Q: What does r2SCAN+rVV10 give for the reaction [C6H6N]* + GaCl3 → Cl* + [C6H6N]GaCl2 at a full inhibitor layer of aniline (bound by aniline + OH* → C6H6N* + H2O; 4.5 per nm²) on amorphous Al2O3 with 7.2 OH per nm² (1.11 nm² cell) (remark: an unconfirmed saddle; one patch of a glass that a learned potential made; the slab has a lower form)?
A: The net Bader charge of the reacting Al atom at the TS is 2.54 e, the net Bader charge of the reacting N atom at the TS is -1.50 e, the net Bader charge of the reacting Ga atom at the TS is 1.61 e and the net Bader charge of the reacting Cl atom at the TS is -0.65 e.